Computed values

| crystal | system | theory | remark | result |
|---|---|---|---|---|
| an adlayer of atomic Co on Co/Si-terminated CoSi(100) | 1.17 nm² cell | rev-vdW-DF2 | lies above a mixture of thinner and denser layers in rev-vdW-DF2; may be far too high, as forms that rebuild the surface were set aside | work function at a coverage of 12.8 per nm² 4.84 eV; mean Bader partial charge summed over each adsorbate, at 12.8 adsorbates per square nanometer -0.09 e |
| an adlayer of SiCl on Mo(111) | 1.2 nm² cell | rev-vdW-DF2 | at best metastable in rev-vdW-DF2 | work function at a coverage of 9.2 per nm² 5.53 eV; mean Bader partial charge summed over each adsorbate, at 9.2 adsorbates per square nanometer -0.29 e; work function at a coverage of 11.6 per nm² 5.47 eV; mean Bader partial charge summed over each adsorbate, at 11.6 adsorbates per square nanometer -0.19 e |